First-principles data

[DFT (PBEsol)] NbO2 (niobium oxide) (space group I41/amd), -1.5% biaxial strain in the (001) plane: density of states within about 0.2 eV of the Fermi level = 0.221 states/eV per atom, energy relative to the unstrained cell = 13.24 meV/atom, mean in-plane stress, positive in tension = -12.20 GPa